Simulation summary

The etch step *AsH2 + *AsH → *As + AsH3(g) (AsH3 forming from AsH2 and a neighbouring AsH; once the site has reacted with 3 HCl) on bare (110)-oriented In$_{0.5}$Ga$_{0.5}$As substrate (supercell cross-section 1.46 nm²) was studied in r²SCAN+rVV10 (remark: the alloy is an ordered stand-in; the saddle covers only a later part of the step; charges from the smooth valence density), where its Bader charge of the reacting Ga atom at the transition state equals 0.71 e, its Bader charge of the reacting In atom at the transition state equals 0.88 e and its Bader charge of the reacting H atom at the transition state equals 0.01 e.